{"formula": "AlAs", "case": "(110) thin film, thickness: approx. 14 Å", "xc": "PBE", "IP [eV]": 5.32}
{"formula": "Hf6ZrTiN8", "sg": "No. 225", "xc": "PBE", "density of states within about 0.4 eV of the Fermi energy [states/eV per atom]": 0.331, "alloy formation enthalpy from the Pm-3m parent compounds Hf3ZrN4 and Hf3TiN4 [meV per atom]": -1.280}
{"formula": "In3NP2", "sg": "No. 156", "xc": "r²SCAN", "ΔE_f [eV atom⁻¹]": -0.11}
{"formula": "TiSiO4", "sg": "No. 12", "xc": "r²SCAN", "shortest interatomic contact [Å]": 1.769}